Calculated properties

At the r²SCAN+rVV10 level, a free-standing (011) slab of polar orthorhombic (Pca21) Hf$_{0.5}$Zr$_{0.5}$O$_2$ with 8 cation layers (P ∥ c, alternating Hf/Zr planes, 3 HCl(ads)/37 Å² on each face) (remark: not checked against measurements; includes the effect of the field from its faces' net charge; it may have no barrier to the lower form; only metastable) shows an excess normal force per unit width per face along the 5.25 Å cell edge (positive in tension) of -4.00 N/m, a surface excess stress per side of the slab, at right angles to the 5.25 Å cell axis (negative if compressive) of -3.92 N/m and an absolute excess shear stress per surface along the 5.25 Å lattice vector of 0.53 N/m.

According to optB88-vdW//rev-vdW-DF2, CH$_2$C(CH$_2$)NC(CH$_3$)NCCH$_2$ on Ni-terminated δ-Ni$_2$Si(100), axes b < a < c (remark: the same calculation in rev-vdW-DF2 missed its lab check) has a formation energy referenced to gas-phase CH$_4$, NH$_3$ and H$_2$ of 7.43 eV.

According to HSE06, interstitial H near the interface of SiO2 on Si(001) under 1.5% biaxial tension (Δz = 8.2 Å into Si from interface 1, 2 Si bonded in the +1 state, 1 Si in the -1 state) (remark: one site in one model; a metastable level; this method missed its lab check) has an E$_t$ − E$_v$ (+1/0), Si of 0.71 eV, a CTL (+1/0) depth below the Si CBM of 0.17 eV, a trap energy E$_T$ − E$_V$ for the +1/0 transition, with respect to the a-SiO$_2$ valence band of 4.21 eV, a depth of the (+1/0) defect level below the conduction band edge of amorphous SiO$_2$ of 3.27 eV, an E$_t$ − E$_v$ (0/-1), Si of 0.67 eV and a CTL (0/-1) depth below the Si CBM of 0.21 eV.

At the HSE06 level, an O vacancy with added N near the interface of amorphous HfO2 on amorphous InGaZn4O7 (6.7 Å into the amorphous InGaZn4O7 from interface 1) (remark: one site in one model) shows a net spin moment, q = +1 of 0.00 μ_B, a d$_{min}$ of the N atom (bond to O, q = +1) of 1.521 Å and a net atomic charge on the N atom from IAO population analysis, charge state +1 of -0.72 e.

According to dielectric-dependent r²SCAN hybrid on r²SCAN geometries, P on Ge's site at the Lomer edge dislocation in Ge (germanium) [Fd$\bar{3}$m] (Burgers vector 1/2⟨110⟩, line along ⟨110⟩, glide plane (001), core structure: 5/7 ring, one defect per 16.1 Å of line) (remark: the same calculation in r2SCAN missed its lab check in Si; an electronic state is unsure; the crystal between the cell's cores is strongly sheared) has a segregation energy to the dislocation for charge state +1, sign chosen so that positive means attraction of 0.77 eV.

According to rev-vdW-DF2//r²SCAN+rVV10, the reaction AsH3(g) → AsH2* + H* (dissociative adsorption) at the two atoms of one dimer (bare Si and bare Si) on clean Si(001)-(2×1) with one As atom in the nearest equivalent top-layer site not bonded to the reaction site (A = 2.36 nm² per surface cell) (remark: r2SCAN+rVV10 missed its lab check on barriers; a lower path may exist) has an E$_{TS}$ relative to separated reactants of -0.26 eV and an E$_a$,rev of 2.07 eV.

At the ωB97M-V/SMD//B3LYP-D4 level, the first intermediate in the aqueous cleavage of the Si-N bond of Si(SiH3)(NH2)2-NHSiH3 (a cluster model of silicon-rich nitride) by F⁻ (3 further explicit waters, etchant at 1 mol/L, associative path; at this point: adduct) shows a bond order (Wiberg) of the Si–N linkage to the departing fragment of 0.74, a q$_{IAO}$(central Si) of 1.47 e, an IAO partial charge of the leaving nitrogen atom of -1.17 e and a Wiberg bond index of the newly formed Si–F bond of 0.36.

At the r²SCAN+rVV10 level, (Ga,Sc):ZrO$_2$, tetragonal P42/nmc, 3.12% Ga plus 3.12% Sc cation-site substitution with compensating vacancies on 1.56% of O sites (fully relaxed Zr$_{30}$GaScO$_{63}$ supercell, one special quasi-random structure) (remark: this method missed its lab check) shows a mean strain-clamped static permittivity, electronic plus ionic of 42.5, a lowest principal static dielectric constant at constant strain of 19.7, an intermediate principal static dielectric constant at constant strain of 50.7 and a highest principal static relative permittivity at constant strain of 57.1.

At the RPBE//r²SCAN+rVV10 level, the reaction Ge (second layer) + Si (top layer) → Ge (top layer) + Si (second layer) (direct exchange between the top two layers; the two bonded atoms swap places directly, with no adatom or vacancy to help) on Cl-covered Si(001)-2×1 (2.36 nm² cell) (remark: not checked against measurements) shows an energy change of the reaction of 0.28 eV.

According to transition-state theory on r²SCAN-D4//PBE0-D3(BJ), the gas-phase reaction BiH2(NEtMe) → BiH + HNEtMe (remark: not checked against measurements; the products need a change of spin) has a log10 of the HPL rate constant k∞ in s⁻¹ at 200 °C of -0.6, a log10 of the HPL rate constant k∞ in s⁻¹ at 300 °C of 1.8 and a log10 of the HPL rate constant k∞ in s⁻¹ at 400 °C of 3.5.

According to ωB97X-D3(BJ), gaseous Ir(acac)2Cl (acac: acetylacetonate) has a molecular dipole moment of 2.29 D.

According to LAK on r²SCAN geometries, bulk SiGe (F-43m) in which 3.7% of the germanium sites are occupied by bismuth (impurity density 8.7×10²⁰ cm⁻³) (ordered alloy supercell, periodic charge-neutral doping, pristine r2SCAN lattice constants, SOC not included) (remark: the same calculation in HSE06 missed its lab check) has a calculated ΔE$_g$ on doping (host-like band edges) of -0.066 eV.